Relaxed structures from a DFT study of Zn on Si's site near the interface of amorphous SiO2 on amorphous InGaZnO4 (model 2)

They can include metastable forms and reference structures, such as a clean host or a free molecule. Learned potentials proposed many of the starting structures, and made any amorphous part.

A periodic cell (Ga20In20O150Si34Zn21), relaxed in HSE06:
245
Lattice="11 0 0 0 11 0 0 0 26.7144" pbc="T T T"
O 4.855 2.938 0.029
In 8.221 5.583 0.082
In 0.091 9.101 0.054
O 3.575 9.152 0.051
Zn 9.04 1.147 0.339
O 7.058 1.245 0.299
O 7.267 3.76 0.579
Zn 10.601 3.558 0.715
O 6.639 6.855 0.681
O 7.159 9.412 0.919
Ga 2.626 10.612 1.024
O 9.913 10.586 1.012
Zn 2.763 7.631 1.129
O 9.967 7.882 1.338
Zn 6.117 10.985 1.389
Zn 10.924 6.22 1.605
O 1.554 9.208 1.684
Zn 2.336 2.684 1.767
O 3.995 6.357 1.778
O 4.28 10.99 1.825
O 9.512 2.406 1.881
O 1.688 0.916 2.103
O 0.942 4.17 2.07
O 8.973 5.381 2.142
In 8.743 9.181 2.351
Zn 10.624 0.794 2.472
In 5.778 6.692 2.629
In 7.931 3.496 2.716
O 1.368 6.821 2.852
O 3.483 3.455 3.027
In 2.842 5.391 3.256
O 6.596 2.082 3.419
O 7.483 7.717 3.439
Ga 1.539 8.545 3.548
Ga 4.485 10.26 3.535
O 6.319 10.299 3.638
O 8.929 10.847 3.55
O 6.787 5.146 3.705
O 3.44 8.772 3.727
Ga 8.591 6.097 3.844
In 0.138 3.671 3.91
Zn 4.788 2.473 4.022
Zn 1.92 0.784 4.182
O 0.225 1.681 4.247
O 3.828 0.681 4.502
Ga 7.329 0.712 4.453
O 9.23 4.141 4.46
O 4.442 6.322 4.46
O 0.88 10.004 4.522
O 9.88 6.96 4.751
Zn 10.079 0.175 5.144
O 1.572 4.71 5.131
Zn 6.884 8.727 5.087
Ga 5.751 5.205 5.348
O 1.74 7.801 5.521
Ga 3.672 7.789 5.458
O 8.615 1.407 5.64
O 4.59 3.71 5.625
O 5.02 9.096 5.884
O 8.242 9.647 6.123
O 6.15 1.002 6.231
Ga 2.798 3.688 6.173
In 0.195 6.408 6.197
O 6.62 6.779 6.167
O 2.438 1.87 6.374
In 9.025 3.29 6.445
O 7.058 4.272 6.42
Ga 1.089 9.496 6.4
In 4.255 0.171 6.53
O 0.039 0.017 6.86
O 3.911 6.809 7.059
O 9.533 5.307 7.236
O 2.69 9.903 7.231
Zn 7.831 0.425 7.289
Zn 6.141 2.747 7.262
Ga 7.726 5.84 7.34
Ga 0.913 1.522 7.41
O 10.892 3.041 7.4
Zn 5.54 7.835 7.46
O 10.858 8.397 7.466
Ga 9.028 8.874 7.558
O 2.817 4.199 7.924
O 8.03 2.299 8.144
O 1.034 6.146 8.207
Ga 2.942 6.035 8.38
O 8.198 7.446 8.358
O 4.391 0.646 8.602
Zn 10.949 4.54 8.659
O 8.365 10.154 8.784
Zn 3.303 2.56 8.88
O 5.388 3.102 9.006
O 5.409 8.801 9.041
O 1.636 1.476 9.104
O 7.153 5.303 9.079
Ga 0.622 7.868 9.24
In 3.52 9.736 9.16
O 2.536 7.793 9.567
Ga 8.576 2.723 9.826
O 4.144 5.812 9.819
Ga 8.684 6.21 9.819
Ga 5.619 4.692 9.914
Zn 9.801 10.601 10.037
O 0.466 9.608 10.063
O 9.93 1.535 10.199
O 9.453 4.409 10.168
O 10.289 7.111 10.246
In 7.028 8.996 10.268
In 5.264 1.375 10.404
Ga 0.662 2.005 10.539
O 3.691 2.67 10.857
O 1.019 3.81 10.879
O 7.324 2.168 11.104
Ga 3.655 7.103 11.149
O 3.45 10.578 11.055
O 7.836 7.166 11.176
O 6.068 10.657 11.292
O 8.69 9.76 11.527
Ga 2.716 3.916 11.68
O 5.886 4.774 11.747
In 1.54 10.122 11.753
Zn 10.54 4.678 11.921
O 5.25 7.88 11.888
O 0.896 1.11 12.114
O 2.958 5.688 12.245
In 9.616 7.966 12.244
O 2.663 8.276 12.296
In 7.598 0.417 12.431
Zn 6.869 3.403 12.665
In 4.363 9.659 12.736
O 10.726 6.318 12.838
In 6.645 6.444 12.757
Zn 1.414 7.051 13.168
O 0.263 9.07 13.304
O 6.171 1.835 13.494
O 2.593 3.429 13.454
O 10.303 3.415 13.587
O 8.042 4.704 13.554
O 8.119 7.583 13.83
O 2.392 10.504 13.806
O 8.895 0.637 13.903
In 0.951 2.11 13.893
O 5.531 10.487 14.185
In 3.451 5.1 14.261
O 5.264 6.221 14.427
Si 1.095 9.858 14.486
Si 9.146 4.046 14.56
Si 5.582 0.994 14.753
O 0.124 0.06 15.018
O 2.143 6.507 15.056
O 4.144 1.579 15.233
Si 9.489 10.928 15.183
Si 8.133 8.072 15.367
O 8.998 9.418 15.403
O 8.309 2.986 15.462
O 3.996 8.243 15.599
O 1.622 2.475 15.739
O 9.862 4.972 15.701
Si 5.271 7.253 15.709
O 6.569 8.168 15.805
O 1.409 8.912 15.754
Si 2.495 7.763 16.026
O 6.562 1.129 16.051
Si 3.147 2.442 16.138
O 3.842 4.021 16.177
O 9.138 0.725 16.534
Si 7.954 1.813 16.506
O 8.764 7.131 16.498
Si 9.428 5.776 17.029
O 5.049 6.26 16.971
Si 4.667 4.763 17.422
O 2.538 7.46 17.597
O 3.166 1.976 17.671
O 5.993 3.95 17.729
O 7.927 2.365 18.026
O 8.381 4.978 17.967
O 10.662 6.166 18.001
O 0.751 0.813 18.422
Si 7.412 3.81 18.493
O 3.747 4.774 18.724
Si 2.04 1.774 18.797
Si 2.578 7.891 19.149
O 9.965 9.727 19.109
O 1.416 3.164 19.313
O 2.982 9.436 19.36
Si 10.882 0.019 19.539
Si 10.879 6.525 19.565
O 1.125 7.529 19.733
O 2.931 1.056 19.946
O 3.643 7.029 19.987
O 7.256 3.869 20.093
Si 3.796 5.446 20.202
O 9.639 7.338 20.218
O 9.849 0.971 20.38
O 0.093 5.158 20.394
Si 9.309 8.902 20.374
Si 2.602 10.568 20.463
O 1.003 10.512 20.611
Si 1.216 4.032 20.658
O 7.709 8.992 20.681
O 5.201 5.251 20.917
O 2.609 4.758 21.038
Si 6.498 4.452 21.394
O 9.884 9.727 21.69
Si 9.44 0.318 21.817
O 0.779 3.022 21.831
O 3.326 10.367 21.859
Si 7.326 9.625 22.146
O 7.861 0.178 22.154
O 7.449 5.503 22.179
O 5.744 9.602 22.348
O 6.048 3.271 22.382
O 9.329 4.087 22.945
Si 4.529 10.506 22.904
O 10.131 1.206 22.954
O 5.05 1.009 23.114
Si 0.152 2.428 23.166
O 8.014 8.813 23.372
Si 8.362 5.351 23.494
Si 5.444 2.473 23.635
O 9.428 6.622 23.729
O 10.302 3.675 23.931
O 1.608 5.79 24.055
O 1.294 1.888 24.154
O 4.086 3.138 24.251
O 3.959 9.96 24.296
Si 9.078 8.136 24.371
O 6.542 2.483 24.834
Zn 10.956 5.573 24.806
O 3.659 7.351 24.81
O 10.392 8.888 24.83
O 7.63 5.123 24.857
Si 2.497 6.307 25.265
Si 4.203 8.77 25.346
O 5.812 8.649 25.498
Si 1.207 1.52 25.739
O 8.241 7.794 25.743
Si 3.657 3.47 25.772
O 3.267 5.003 25.954
O 1.599 0.019 26.166
O 10.758 1.994 26.248
O 2.377 2.566 26.362
O 1.563 7.036 26.406
Si 6.441 2.65 26.454
O 10.264 5.237 26.533
Si 6.906 8.229 26.572

A periodic cell (Ga20In20O150Si34Zn21, charge -1, net moment 1 μB), relaxed in HSE06:
245
Lattice="11 0 0 0 11 0 0 0 26.7144" pbc="T T T"
O 4.849 2.828 0.024
In 8.25 5.771 0.095
In 0.035 9.277 0.147
O 7.101 1.347 0.303
O 7.225 3.905 0.511
Zn 10.51 3.711 0.649
O 6.592 6.942 0.669
O 7.057 9.504 1.044
Ga 2.556 10.72 1.009
O 9.839 10.686 1.124
Zn 2.785 7.777 1.198
Zn 0.095 6.357 1.425
O 9.948 7.966 1.381
Zn 6.117 0.173 1.456
O 1.525 9.302 1.728
O 4.242 0.028 1.788
Zn 2.281 2.779 1.769
O 3.973 6.452 1.797
O 0.984 4.316 2.005
O 1.626 1.009 2.075
O 9.653 2.762 2.149
O 8.855 5.496 2.161
Zn 10.461 0.984 2.422
In 8.699 9.252 2.409
In 5.76 6.742 2.643
In 7.845 3.628 2.682
O 1.318 6.905 2.92
O 3.488 3.537 2.983
In 2.779 5.448 3.239
O 6.553 2.142 3.362
O 7.433 7.786 3.478
Ga 4.424 10.335 3.509
Ga 1.486 8.619 3.585
O 8.85 10.933 3.601
In 10.976 3.724 3.733
O 6.709 5.198 3.73
O 3.393 8.847 3.743
O 6.248 10.388 3.675
Ga 8.587 6.189 3.879
Zn 4.747 2.547 4.01
Zn 1.853 0.83 4.111
O 0.206 1.771 4.274
O 3.758 0.757 4.476
Ga 7.28 0.805 4.461
O 9.192 4.335 4.539
O 4.382 6.384 4.473
O 0.83 10.072 4.55
O 9.792 7.118 4.851
Zn 10.064 0.302 5.129
O 1.482 4.741 5.11
Zn 6.813 8.818 5.093
Ga 5.687 5.265 5.362
Ga 3.626 7.845 5.465
O 8.574 1.516 5.64
O 4.527 3.764 5.621
O 1.701 7.866 5.552
O 4.96 9.158 5.916
O 6.101 1.073 6.211
Ga 2.723 3.743 6.152
In 0.179 6.412 6.153
O 6.576 6.838 6.188
O 8.157 9.717 6.159
O 2.436 1.918 6.434
O 7.003 4.334 6.443
Ga 1.029 9.554 6.417
In 4.188 0.248 6.507
In 9.006 3.382 6.456
O 10.976 0.081 6.874
O 3.877 6.855 7.066
O 2.631 9.972 7.243
Zn 7.813 0.484 7.271
Zn 6.116 2.792 7.257
O 9.487 5.379 7.308
Ga 0.881 1.569 7.417
O 10.854 3.085 7.448
Ga 7.675 5.899 7.355
Zn 5.498 7.892 7.462
O 10.817 8.454 7.49
Ga 8.992 8.915 7.546
O 2.779 4.236 7.919
O 8.009 2.342 8.145
O 1.011 6.19 8.188
Ga 2.919 6.063 8.377
O 8.142 7.52 8.407
O 4.384 0.662 8.592
Zn 10.939 4.593 8.675
O 8.354 10.209 8.786
Zn 3.286 2.585 8.853
O 5.37 3.117 9.011
O 1.619 1.494 9.109
O 7.131 5.338 9.097
O 5.372 8.8 9.076
In 3.495 9.761 9.14
Ga 0.601 7.889 9.223
O 2.522 7.806 9.569
Ga 8.572 2.739 9.82
O 4.122 5.809 9.823
Ga 8.68 6.218 9.816
Ga 5.604 4.702 9.921
Zn 9.817 10.615 10.009
O 0.472 9.621 10.072
O 9.915 1.548 10.225
O 9.435 4.42 10.195
O 10.287 7.114 10.244
In 7.062 8.991 10.209
In 5.242 1.37 10.394
Ga 0.653 2.024 10.54
O 3.674 2.675 10.848
O 1.013 3.826 10.887
O 3.448 10.602 11.042
O 7.32 2.165 11.095
Ga 3.646 7.114 11.136
O 7.841 7.164 11.191
O 6.074 10.643 11.273
O 8.711 9.746 11.499
Ga 2.715 3.932 11.672
O 5.881 4.763 11.761
In 1.545 10.13 11.761
Zn 10.529 4.671 11.938
O 5.244 7.851 11.894
O 0.886 1.11 12.107
O 2.953 5.704 12.246
In 9.619 7.958 12.243
O 2.672 8.297 12.291
In 7.629 0.411 12.378
Zn 6.867 3.385 12.666
In 4.395 9.656 12.678
O 10.732 6.314 12.844
In 6.644 6.438 12.755
Zn 1.418 7.065 13.164
O 0.287 9.044 13.326
O 2.612 3.44 13.45
O 6.204 1.786 13.47
O 10.324 3.364 13.571
O 8.051 4.636 13.6
O 8.139 7.52 13.846
O 2.376 10.543 13.809
O 8.824 0.418 13.947
In 0.997 2.082 13.887
O 5.465 10.459 14.191
In 3.468 5.114 14.251
O 5.291 6.21 14.45
Si 1.115 9.85 14.502
Si 9.168 3.954 14.569
Si 5.574 0.967 14.724
O 0.116 0.025 15.039
O 2.159 6.518 15.041
O 4.165 1.64 15.18
Si 9.498 10.772 15.213
O 8.386 2.826 15.432
Si 8.171 7.957 15.399
O 9.148 9.225 15.479
O 4.031 8.234 15.614
O 1.639 2.49 15.732
O 9.887 4.848 15.737
Si 5.306 7.25 15.728
O 6.608 8.166 15.811
O 1.463 8.919 15.776
O 6.542 1.058 16.029
Si 2.531 7.75 16.031
Si 3.17 2.473 16.112
O 3.837 4.06 16.196
Si 7.961 1.676 16.474
O 8.676 6.934 16.527
O 9.095 0.543 16.56
O 5.083 6.272 17.003
Si 9.466 5.651 17.071
O 6.159 3.944 17.434
Si 4.782 4.739 17.393
O 3.216 1.975 17.629
O 2.592 7.384 17.59
O 7.937 2.228 17.988
O 10.726 6.133 17.971
O 8.525 4.813 18.093
O 0.817 0.777 18.365
Si 7.427 3.679 18.413
Si 2.1 1.737 18.758
O 4.075 4.636 18.82
Si 2.69 7.802 19.146
O 10.049 9.645 19.053
O 1.503 3.113 19.335
O 3.109 9.344 19.344
Si 10.973 6.481 19.538
Si 10.956 10.949 19.474
O 1.233 7.464 19.732
O 3.024 0.993 19.852
O 7.004 3.619 19.952
O 3.77 6.93 19.961
O 9.727 7.277 20.184
O 9.909 0.909 20.279
Si 3.987 5.367 20.274
Si 9.38 8.836 20.333
O 0.203 5.122 20.367
Si 2.7 10.517 20.394
O 1.101 10.446 20.526
O 7.78 8.9 20.637
Si 1.316 3.998 20.675
O 2.737 4.692 21.034
O 5.352 5.231 21.117
Si 6.498 4.118 21.395
O 9.965 9.691 21.616
Si 9.479 0.265 21.72
O 3.459 10.411 21.773
O 0.796 3.069 21.867
O 7.892 0.118 22.015
Si 7.398 9.547 22.104
O 7.798 4.636 22.172
O 5.81 2.95 22.262
O 5.812 9.489 22.327
O 10.192 1.137 22.831
Si 4.577 10.343 22.909
Si 10.967 2.515 23.126
O 8.145 8.75 23.297
O 5.134 0.76 23.429
O 9.527 6.212 23.44
Si 8.757 4.792 23.456
O 9.827 3.578 23.57
Si 5.394 2.32 23.679
O 3.795 9.643 24.111
O 1.064 2.067 24.222
O 1.532 5.807 24.239
O 4.013 2.961 24.266
Si 8.942 9.01 24.694
O 6.546 2.632 24.797
O 7.917 5.152 24.774
Zn 10.878 6.481 24.846
O 10.481 8.475 24.964
O 3.705 7.193 25.072
O 8.856 10.535 25.072
Si 2.485 6.173 25.444
Si 4.108 8.716 25.375
O 5.704 8.817 25.599
Si 1.036 1.577 25.761
Si 3.619 3.321 25.79
O 8.148 8.02 25.775
O 3.266 4.846 26.021
O 1.395 0.044 26.157
O 10.616 2.043 26.356
O 2.329 2.461 26.388
Si 6.458 2.719 26.439
Zn 8.954 0.773 26.482
O 10.254 5.422 26.495
O 1.595 6.896 26.626
Si 6.822 8.371 26.64
O 3.382 9.258 26.689

A periodic cell (Ga20In20O150Si34Zn21, charge -2), relaxed in HSE06:
245
Lattice="11 0 0 0 11 0 0 0 26.7144" pbc="T T T"
O 4.843 2.779 0.028
In 0.049 9.256 0.129
O 7.111 1.296 0.294
O 7.202 3.835 0.547
Zn 10.52 3.722 0.639
O 6.623 6.892 0.625
O 7.066 9.442 1.048
Ga 2.563 10.734 0.993
O 9.853 10.675 1.111
Zn 2.838 7.809 1.202
Zn 6.063 0.078 1.293
Zn 0.127 6.363 1.367
O 10.009 7.984 1.431
O 1.555 9.311 1.715
O 4.248 0.044 1.798
Zn 2.302 2.791 1.761
O 4.007 6.474 1.809
O 1.017 4.319 2.015
O 1.639 1.018 2.071
O 8.824 5.485 2.128
O 9.678 2.768 2.161
Zn 10.48 0.991 2.385
In 8.721 9.252 2.405
In 5.822 6.718 2.598
In 7.845 3.624 2.656
O 1.328 6.904 2.927
O 3.499 3.539 3
In 2.796 5.458 3.224
O 6.57 2.164 3.408
O 7.457 7.778 3.474
Ga 4.446 10.344 3.516
Ga 1.494 8.623 3.564
O 8.867 10.938 3.593
In 10.99 3.722 3.723
O 6.713 5.191 3.736
O 6.261 10.361 3.725
Ga 8.621 6.185 3.844
O 3.398 8.864 3.753
Zn 4.763 2.553 4.02
Zn 1.864 0.82 4.089
O 0.234 1.776 4.289
Ga 7.3 0.796 4.439
O 3.763 0.761 4.483
O 9.221 4.346 4.545
O 4.38 6.382 4.482
O 0.836 10.068 4.541
O 9.794 7.116 4.861
Zn 10.082 0.317 5.114
O 1.486 4.743 5.132
Zn 6.812 8.81 5.087
Ga 5.693 5.273 5.353
Ga 3.629 7.841 5.462
O 8.577 1.507 5.644
O 4.539 3.766 5.645
O 1.705 7.87 5.564
O 4.952 9.155 5.941
In 0.196 6.398 6.135
O 6.096 1.076 6.236
Ga 2.733 3.75 6.162
O 6.573 6.844 6.197
O 8.151 9.712 6.163
In 9.006 3.382 6.445
O 7.012 4.34 6.442
Ga 1.033 9.549 6.41
In 4.192 0.242 6.512
O 2.46 1.926 6.475
O 10.981 0.079 6.866
O 3.87 6.86 7.079
Zn 6.104 2.804 7.244
Zn 7.802 0.485 7.261
O 9.489 5.38 7.321
O 2.622 9.984 7.257
Ga 0.884 1.565 7.416
Ga 7.678 5.902 7.351
O 10.847 3.075 7.458
Zn 5.492 7.893 7.469
O 10.818 8.462 7.499
Ga 8.995 8.916 7.541
O 2.774 4.237 7.934
O 8.007 2.346 8.144
O 1.008 6.194 8.193
Ga 2.914 6.062 8.383
O 8.143 7.526 8.413
O 4.381 0.657 8.608
Zn 10.932 4.596 8.664
Zn 3.279 2.57 8.843
O 8.353 10.212 8.786
O 5.369 3.12 9.011
O 1.606 1.486 9.118
O 7.124 5.346 9.097
O 5.365 8.791 9.094
In 3.491 9.76 9.146
Ga 0.595 7.89 9.221
O 2.515 7.809 9.585
Ga 8.567 2.742 9.816
O 4.114 5.81 9.834
Ga 8.677 6.22 9.814
Ga 5.599 4.705 9.919
Zn 9.817 10.619 10.004
O 0.464 9.618 10.082
O 9.903 1.55 10.242
O 9.427 4.421 10.202
In 7.07 8.998 10.196
O 10.283 7.114 10.25
In 5.246 1.377 10.393
Ga 0.643 2.025 10.544
O 3.668 2.672 10.846
O 1.006 3.824 10.898
O 7.315 2.167 11.098
Ga 3.634 7.116 11.143
O 3.439 10.596 11.053
O 7.834 7.167 11.19
O 6.071 10.644 11.279
O 8.708 9.751 11.499
Ga 2.712 3.931 11.669
O 5.876 4.763 11.762
In 1.537 10.129 11.769
Zn 10.517 4.668 11.941
O 5.23 7.846 11.911
O 0.877 1.109 12.111
In 9.612 7.959 12.24
O 2.942 5.702 12.251
O 2.661 8.297 12.308
In 7.63 0.415 12.375
Zn 6.862 3.385 12.668
In 4.394 9.656 12.681
O 10.719 6.311 12.849
In 6.636 6.44 12.753
Zn 1.408 7.054 13.163
O 0.268 9.048 13.327
O 2.614 3.432 13.447
O 6.194 1.789 13.474
O 10.319 3.356 13.578
O 8.049 4.633 13.598
O 8.126 7.529 13.842
O 2.351 10.552 13.822
In 1.001 2.077 13.892
O 8.807 0.417 13.957
O 5.446 10.465 14.202
In 3.463 5.104 14.255
O 5.284 6.201 14.453
Si 1.093 9.848 14.509
Si 9.164 3.952 14.573
Si 5.563 0.974 14.73
O 2.143 6.502 15.034
O 0.096 0.019 15.056
O 4.155 1.646 15.191
Si 9.477 10.776 15.227
O 8.377 2.832 15.442
Si 8.149 7.959 15.397
O 9.123 9.229 15.491
O 4.01 8.223 15.605
O 1.634 2.497 15.737
O 9.883 4.853 15.732
Si 5.291 7.246 15.727
O 6.585 8.173 15.801
O 1.444 8.903 15.772
O 6.529 1.069 16.036
Si 2.512 7.735 16.026
Si 3.163 2.477 16.13
O 3.831 4.062 16.207
Si 7.945 1.69 16.491
O 8.643 6.924 16.515
O 9.076 0.552 16.571
O 5.074 6.276 17.006
Si 9.455 5.655 17.067
Si 4.771 4.746 17.412
O 6.148 3.954 17.456
O 3.208 1.978 17.645
O 2.573 7.357 17.579
O 10.714 6.154 17.948
O 7.916 2.239 18.003
O 8.522 4.812 18.088
O 0.814 0.788 18.369
Si 7.417 3.693 18.443
Si 2.099 1.736 18.784
O 4.051 4.648 18.829
O 10.026 9.665 19.04
Si 2.667 7.797 19.132
O 3.081 9.344 19.292
O 1.512 3.107 19.368
Si 10.949 6.491 19.527
Si 10.938 10.961 19.472
O 1.21 7.476 19.719
O 3.026 0.973 19.864
O 7.003 3.655 19.977
O 3.749 6.941 19.956
O 9.699 7.295 20.139
O 9.899 0.927 20.275
O 0.19 5.123 20.322
Si 3.969 5.38 20.289
Si 9.364 8.851 20.325
Si 2.682 10.491 20.377
O 1.084 10.438 20.511
O 7.765 8.922 20.627
Si 1.293 4.013 20.695
O 2.714 4.717 21.045
O 5.335 5.257 21.118
Si 6.516 4.179 21.435
O 9.953 9.71 21.602
Si 9.471 0.288 21.723
O 3.428 10.309 21.754
O 0.765 3.101 21.887
O 7.883 0.131 22.013
Si 7.399 9.558 22.104
O 7.782 4.738 22.192
O 5.811 2.991 22.27
O 5.813 9.499 22.324
O 10.189 1.157 22.826
Si 4.555 10.331 22.885
Si 10.905 2.572 23.15
O 5.041 0.789 23.338
O 9.655 6.216 23.28
O 8.148 8.757 23.287
Si 8.758 4.939 23.508
O 9.766 3.594 23.596
Si 5.372 2.326 23.66
O 3.817 9.637 24.118
O 1.028 2.096 24.228
O 4.009 2.994 24.27
O 1.623 5.791 24.265
Zn 10.905 6.46 24.643
Si 8.982 8.99 24.668
O 6.513 2.508 24.802
O 7.82 5.002 24.801
O 10.53 8.488 24.941
O 3.755 7.193 25.122
O 8.878 10.516 25.057
Si 4.156 8.72 25.382
Si 2.527 6.175 25.49
O 5.756 8.821 25.585
Si 1.036 1.588 25.755
Si 3.629 3.326 25.801
O 8.204 8.006 25.763
O 1.42 0.055 26.145
O 3.305 4.85 26.09
O 10.626 2.024 26.393
O 2.325 2.477 26.386
Si 6.455 2.668 26.429
Zn 8.973 0.758 26.454
O 10.299 5.417 26.488
Si 6.869 8.321 26.615
In 8.247 5.663 26.677
O 1.642 6.917 26.659
O 3.452 9.289 26.7

A periodic cell (Ga20In20O150Si35Zn20), relaxed in r2SCAN:
245
Lattice="11 0 0 0 11 0 0 0 26.7144" pbc="T T T"
O 4.852 2.849 0.017
O 3.328 9.283 0.01
O 1.542 6.878 0.094
In 0.004 9.427 0.186
O 7.11 1.248 0.267
O 7.235 3.794 0.556
Zn 10.513 3.761 0.649
O 6.55 6.888 0.689
O 7.074 9.484 1.012
Ga 2.559 10.774 1.065
Zn 2.747 7.857 1.321
O 9.94 8.028 1.301
O 9.811 10.775 1.255
Zn 6.183 0.179 1.589
Zn 0.02 6.43 1.555
O 4.262 0.053 1.791
Zn 2.27 2.82 1.763
O 3.94 6.466 1.755
O 1.491 9.379 1.788
O 0.948 4.393 1.93
O 8.988 5.52 2.011
O 1.629 1.065 2.123
O 9.675 2.791 2.14
In 8.693 9.268 2.444
Zn 10.488 1.028 2.519
In 5.721 6.768 2.649
In 7.847 3.592 2.689
O 3.487 3.569 2.957
O 1.315 6.96 2.958
In 2.774 5.483 3.246
O 6.534 2.083 3.318
O 7.448 7.774 3.458
Ga 4.415 10.33 3.509
Ga 1.452 8.667 3.65
O 6.251 10.365 3.639
In 10.991 3.772 3.724
O 6.736 5.195 3.661
O 3.382 8.841 3.728
O 8.821 10.93 3.673
Ga 8.611 6.189 3.793
Zn 4.74 2.546 3.972
Zn 1.866 0.926 4.225
O 0.176 1.812 4.303
O 3.786 0.771 4.47
Ga 7.261 0.796 4.505
O 9.166 4.372 4.48
O 4.408 6.401 4.452
O 0.824 10.139 4.598
O 9.866 7.138 4.699
O 1.497 4.762 5.065
Zn 6.836 8.793 5.104
Zn 10.043 0.301 5.173
Ga 5.704 5.263 5.333
Ga 3.628 7.86 5.467
O 8.58 1.561 5.641
O 4.53 3.76 5.579
O 1.701 7.898 5.565
O 4.972 9.168 5.896
Ga 2.723 3.742 6.121
O 6.591 6.865 6.146
O 6.126 1.074 6.194
In 0.148 6.457 6.154
O 8.159 9.733 6.16
O 2.377 1.911 6.333
O 7 4.35 6.416
In 4.211 0.24 6.503
In 9.022 3.422 6.451
Ga 1.011 9.587 6.455
O 10.936 0.1 6.925
O 3.906 6.836 7.034
Zn 6.127 2.801 7.247
O 2.632 9.984 7.234
Zn 7.839 0.518 7.299
O 9.488 5.423 7.261
Ga 7.671 5.926 7.341
Ga 0.868 1.596 7.415
O 10.876 3.136 7.439
Zn 5.512 7.895 7.459
O 10.796 8.449 7.472
Ga 8.974 8.947 7.575
O 2.78 4.23 7.887
O 8.012 2.373 8.132
O 1.019 6.196 8.174
Ga 2.927 6.068 8.354
O 8.121 7.536 8.409
O 4.391 0.681 8.572
Zn 0.004 4.59 8.727
Zn 3.311 2.604 8.845
O 8.338 10.241 8.801
O 5.366 3.124 8.984
O 1.65 1.504 9.082
O 7.145 5.328 9.074
O 5.362 8.812 9.059
In 3.482 9.784 9.145
Ga 0.613 7.896 9.216
O 2.534 7.813 9.537
Ga 8.575 2.751 9.817
O 4.137 5.821 9.789
Ga 8.691 6.218 9.808
Ga 5.613 4.702 9.905
O 0.487 9.644 10.03
Zn 9.815 10.623 10.019
O 9.932 1.56 10.185
O 9.447 4.43 10.18
O 10.299 7.12 10.231
In 7.032 8.971 10.25
In 5.236 1.365 10.408
Ga 0.671 2.032 10.515
O 3.666 2.686 10.831
O 1.014 3.86 10.807
O 3.465 10.648 11.043
O 7.316 2.17 11.08
Ga 3.68 7.126 11.109
O 7.857 7.146 11.19
O 6.073 10.639 11.295
O 8.72 9.75 11.504
Ga 2.709 3.955 11.64
O 5.856 4.763 11.745
In 1.55 10.142 11.747
Zn 10.534 4.676 11.916
O 5.282 7.873 11.868
O 0.897 1.127 12.088
O 2.968 5.72 12.218
In 9.634 7.961 12.25
O 2.689 8.304 12.253
In 7.633 0.416 12.396
Zn 6.856 3.39 12.642
In 4.396 9.671 12.706
O 10.751 6.306 12.838
In 6.664 6.423 12.764
Zn 1.447 7.05 13.114
O 0.303 9.057 13.308
O 2.579 3.443 13.413
O 6.197 1.809 13.469
O 10.308 3.391 13.54
O 8.04 4.678 13.533
O 8.152 7.542 13.842
O 2.423 10.517 13.803
O 8.929 0.565 13.887
In 0.968 2.091 13.888
In 3.48 5.093 14.233
O 5.517 10.47 14.204
O 5.299 6.204 14.447
Si 9.151 4.006 14.528
Si 1.142 9.844 14.494
Si 5.589 0.987 14.738
O 0.166 0.048 15.02
O 2.149 6.503 14.995
O 4.168 1.637 15.197
Si 9.532 10.865 15.17
O 8.343 2.914 15.415
Si 8.17 8.025 15.383
O 9.09 9.34 15.412
O 4.018 8.223 15.606
O 1.633 2.501 15.734
O 9.865 4.926 15.674
Si 5.305 7.248 15.728
O 6.601 8.174 15.805
O 1.453 8.903 15.772
O 6.574 1.088 16.033
Si 2.516 7.72 16.007
Si 3.163 2.471 16.127
O 3.822 4.063 16.201
O 9.157 0.652 16.519
Si 7.982 1.749 16.47
O 8.748 7.058 16.527
Si 9.466 5.713 17.026
O 5.088 6.273 17.011
Si 4.761 4.743 17.407
O 6.125 3.926 17.465
O 3.208 1.972 17.648
O 2.565 7.303 17.558
O 10.75 6.112 17.932
O 7.977 2.291 17.99
O 8.482 4.898 18.029
O 0.816 0.754 18.371
Si 7.433 3.736 18.412
Si 2.103 1.709 18.784
O 4.033 4.634 18.829
O 10.01 9.633 19.05
Si 2.655 7.773 19.102
O 3.085 9.322 19.237
O 1.495 3.069 19.387
Si 10.956 6.464 19.502
Si 10.956 10.915 19.471
O 1.192 7.48 19.707
O 3.025 0.948 19.878
O 7.061 3.709 19.969
O 3.715 6.923 19.97
O 9.678 7.234 20.127
O 9.931 0.864 20.332
O 0.195 5.116 20.344
Si 3.954 5.362 20.287
Si 9.363 8.793 20.322
Si 2.704 10.445 20.352
O 1.103 10.379 20.509
Si 1.284 3.986 20.698
O 7.771 8.878 20.699
O 2.713 4.676 21.073
O 5.33 5.262 21.122
Si 6.536 4.211 21.41
O 9.989 9.594 21.624
O 3.487 10.214 21.71
Si 9.55 0.179 21.765
O 0.705 3.105 21.909
O 7.964 0.08 22.128
O 7.807 4.8 22.195
Si 7.429 9.525 22.17
O 5.881 3.017 22.28
O 5.857 9.454 22.455
O 10.349 0.963 22.889
Si 4.561 10.315 22.888
Si 10.904 2.459 23.146
O 5.048 0.798 23.259
O 8.206 8.747 23.38
O 9.838 5.877 23.502
Si 5.386 2.319 23.634
O 9.612 3.333 23.576
Si 8.696 4.71 23.554
O 3.787 9.712 24.155
O 1.05 2.161 24.259
O 4.018 2.98 24.253
O 1.281 5.915 24.46
Si 9.05 8.749 24.746
O 6.522 2.462 24.796
O 7.765 4.944 24.82
Si 10.734 6.259 24.786
O 10.476 7.901 24.896
O 3.524 7.251 25.062
Si 4.046 8.746 25.403
O 9.472 10.173 25.357
Si 2.403 6.222 25.61
O 5.651 8.728 25.617
Si 1.013 1.613 25.776
Si 3.616 3.319 25.779
O 8.103 7.901 25.784
O 3.185 4.844 25.963
O 1.364 0.073 26.183
O 10.247 5.461 26.162
O 10.577 2.072 26.364
O 2.329 2.464 26.405
Si 6.459 2.64 26.424
Zn 8.97 0.747 26.535
In 8.142 5.662 26.711
Si 6.784 8.315 26.664
